Calculated properties

Formula, Space group, Theory, Result
PbSnSi4C2Ge4, #8, r2SCAN, average distance from Sn to its 2 nearest neighbors 2.379 Å; average distance from Pb to its 2 nearest neighbors 2.335 Å
Pb2Sn2Si4C5Ge3, #6, r2SCAN, average distance from Sn to its 2 nearest neighbors 2.174 Å; average distance from Pb to its 2 nearest neighbors 2.343 Å
Sn2Si4C3Ge3, #8, r2SCAN, average distance from Sn to its 2 nearest neighbors 2.208 Å